vdW-DF-C09 run on NaBaHgBi (space group F-43m) (remark: doubtful: it includes the strain energy of another functional's geometry) finished: formation energy = -0.66 eV/atom
PBEsol run on Cs₂TiCl₂Br₄ (space group I4/mmm) finished: formation energy = -1.76 eV/atom
r2SCAN+SOC run on Lu₅BiS₄ (space group Immm) (remark: doubtful: it includes the strain energy of another functional's geometry) finished: formation energy = -1.76 eV/atom
PBEsol run on Sn₂Pb₃S₂Se₃ (space group R3m) finished: formation energy = -0.50 eV/atom
optB88-vdW run on C₈H₆O₂ (space group P2₁/c) (remark: doubtful: it includes the strain energy of another functional's geometry) finished: formation energy = -0.17 eV/atom
SevenNet-0 (machine-learned potential) run on TaNb₄VC₃ (space group Cm) finished: formation energy = -0.50 eV/atom
PBEsol run on NiNb₂O₆ (nickel niobate) (space group Cmmm) (remark: not the ground state) finished: formation energy = -2.27 eV/atom
BEEF-vdW run on GaBPAs (space group R3m) finished: formation energy = 0.05 eV/atom
rSCAN run on Pb₂HfO₄ (space group I4/mmm) finished: formation energy = -2.33 eV/atom
LDA run on CaZnSi (space group P6̄m2) finished: formation energy = -0.45 eV/atom
PBEsol run on Sn₅Cd₂Se₃Te₄ (space group Imm2) finished: formation energy = -0.33 eV/atom
HSE06 run on PtCu15 (space group P-6m2) finished: formation energy = -0.03 eV/atom